Calculated properties

A boron-on-antimony substitution (B_Sb) in orthorhombic diantimony triselenide [Pnma] (4c site (0.03, 0.25, 0.17)) was studied in DD-RSH-CAM (remark: further charges may be stable), where its transition level above valence band (0/-2) equals 1.12 eV and its transition level below conduction band (0/-2) equals 0.26 eV.

Within DD-RSH-CAM, Li on Zn's site in Mg3ZnO4 [P4/mmm] (remark: further charges may be stable) is found to have a transition level above valence band (+1/-1) of 0.78 eV and a transition level below conduction band (+1/-1) of 5.71 eV.

The copper interstitial (Cuᵢ) in yttrium(III) fluoride (YF₃) [P6₃/m] was studied in HSE06 hybrid DFT (remark: further charges may be stable), where its transition level above valence band (0/-1) equals 8.69 eV and its transition level below conduction band (0/-1) equals 1.75 eV.

Ge on Al's site next to Ge on Al's site in wurtzite AlN [P63mc] was studied in HSE06 hybrid DFT, where its transition level above valence band (+2/0) equals 4.13 eV and its transition level below conduction band (+2/0) equals 1.47 eV.

Within r²SCAN with HSE06 band edges, the hydrogen interstitial (Hᵢ) in kesterite Ag₂ZnSiSe₄ is found to have a transition level above valence band (+1/-1) of 1.27 eV and a transition level below conduction band (+1/-1) of 0.70 eV.

A lanthanum-on-barium substitution (La_Ba) in K2NiF4-type Ba₂ZrO₄ was studied in HSE06 hybrid DFT (remark: further charges may be stable), where its transition level above valence band (+1/0) equals 4.60 eV and its transition level below conduction band (+1/0) equals 0.00 eV.

Within HSE06 hybrid DFT, a copper-on-zinc substitution (Cu_Zn) in 8H-zinc monosulfide (Wyckoff position 2b at (1/3, 2/3, 0.12)) is found to have a transition level above valence band (0/-1) of 1.09 eV and a transition level below conduction band (0/-1) of 2.30 eV. In the lab, ZnS (phase not stated) shows a defect level above the valence band of 1250 meV (for Cu, acceptor).

Within r2SCAN meta-GGA, a scandium-on-hafnium substitution paired with a vacancy on the oxygen sublattice (Sc_Hf–V_O) in monoclinic hafnium(IV) oxide (remark: at or just beyond a band edge in HSE06) is found to have a transition level above valence band (-2/-3) of 4.95 eV.

A vacancy on the nitrogen sublattice (V_N) in ordered ZnGe₀.₅Si₀.₅N₂ [P2₁] (Wyckoff position 2a (0.44, 0.87, 0.39)) was studied in HSE06 hybrid DFT, where its transition level above valence band (+3/+1) equals 0.23 eV, its transition level below conduction band (+3/+1) equals 3.93 eV, its transition level above valence band (+1/0) equals 2.86 eV, its transition level below conduction band (+1/0) equals 1.30 eV, its transition level above valence band (0/-1) equals 3.31 eV and its transition level below conduction band (0/-1) equals 0.85 eV.

Within r2SCAN meta-GGA, a boron-on-carbon substitution paired with a gallium-on-silicon substitution (B_C–Ga_Si) in 4H-carborundum [P6₃mc] is found to have a transition level above valence band (0/-1) of 0.64 eV and a transition level above valence band (-1/-2) of 1.53 eV.

Within r²SCAN with HSE06 band edges, a vacancy on the barium sublattice (V_Ba) in BaNbSbO₆ [P3̄1c] (remark: further charges may be stable) is found to have a transition level above valence band (-1/-2) of 1.46 eV and a transition level below conduction band (-1/-2) of 2.75 eV.

Within HSE06 hybrid DFT, a carbon-on-nitrogen substitution (C_N) in calcium magnesium nitride (CaMg₂N₂) [P3̄m1] is found to have a transition level above valence band (+3/+1) of 0.03 eV, a transition level below conduction band (+3/+1) of 3.22 eV, a transition level above valence band (+1/0) of 0.57 eV, a transition level below conduction band (+1/0) of 2.69 eV, a transition level above valence band (0/-1) of 1.33 eV and a transition level below conduction band (0/-1) of 1.92 eV.

Within r²SCAN with HSE06 band edges, a vacancy on the barium sublattice (V_Ba) in NiAs-type baria [P6₃/mmc] is found to have a transition level above valence band (-1/-2) of 0.72 eV and a transition level below conduction band (-1/-2) of 3.09 eV.

A zinc-on-aluminum substitution (Zn_Al) in α-aluminum(III) oxide [R3̄c] was studied in r²SCAN with HSE06 band edges (remark: further charges may be stable), where its transition level above valence band (0/-1) equals 2.04 eV and its transition level below conduction band (0/-1) equals 6.05 eV.

Within r²SCAN+rVV10 with HSE06 band edges, an oxygen-on-nitrogen substitution (O_N) in thorium nitride bromide (ThNBr) [P4/nmm] is found to have a transition level above valence band (+1/0) of 3.60 eV and a transition level below conduction band (+1/0) of 0.02 eV.

Within r²SCAN with HSE06 band edges, a scandium-on-magnesium substitution (Sc_Mg) in T2-MgAl₂C₂ (remark: further charges may be stable) is found to have a transition level above valence band (+1/0) of 1.84 eV and a transition level below conduction band (+1/0) of 0.66 eV.